Calculated properties

InSnSb [I-4m2, tetragonal] was studied in r²SCAN+rVV10, where its bulk modulus equals 43 GPa.
Within r²SCAN+rVV10, Li2MgSiTe4 [C2/m] is found to have a formation energy of -0.6 eV per atom.
ZrNiSi [Pnma, orthorhombic] was studied in DFT-r2SCAN, where its volume equals 15 Å³ per atom.
HfVFeC [P4mm, tetragonal] was studied in DFT-r2SCAN, where its calculated band gap equals 0.0 eV.
PdGeSb2S6 [C2/m, monoclinic] was studied in r²SCAN+rVV10, where its calculated band gap equals 0.4 eV.
Within DFT-r2SCAN, BaTi3Ga5 [C2/m, monoclinic] is found to have a magnetic moment of 0.0 μB per atom.
Within r²SCAN+rVV10, AgSi3As5 [P21/c, monoclinic] is found to have a magnetic moment of 0.0 μB per atom.
Fe5Co2Al7 [Cmmm] was studied in DFT-r2SCAN, where its density equals 5.69 g/cm³, its energy above competing phases equals 37 meV/atom, its cohesive energy equals 4.43 eV/atom and its states at Fermi level equals 0.21 per eV per atom.